When SrCa₃N₂I₂ (P3m1) is calculated with DFT-r2SCAN, the electron DOS mass mde is 1.8 m₀, the effective density of states in the conduction band at room temperature is 6.1e+19 cm⁻³, the ΔE to next CB is 0.15 eV, the hole mass is 12 m₀, the density of states effective mass of holes is 12 m₀ and the effective density of states at the valence band edge at room temperature is 1e+21 cm⁻³.
When Sc₃CoGa₂ (Pnma) is calculated with DFT-r2SCAN, the Sc 3d orbital occupancy per atom is 1.8, the occupied Sc 3d band center relative to the Fermi level is -1.53 eV, the Co 3d orbital occupancy per atom is 7.9, the occupied Co 3d band center relative to the Fermi level is -1.87 eV, the Ga 4s orbital occupancy per atom is 1.3 and the occupied Ga 4s band center relative to the Fermi level is -6.49 eV.
We ran r²SCAN+rVV10 on PbTiO3 (P21/m) and found that its C44 is 18.6 GPa, its C55 is 7.5 GPa, its C66 is 64.1 GPa, its C15 is 9.1 GPa, its C25 is -0.1 GPa and its C35 is 3.8 GPa.
We ran r²SCAN+U+rVV10 on KBaMnBr5 (C2/c) and found that its net magnetic moment μ is 0.62 μB per atom.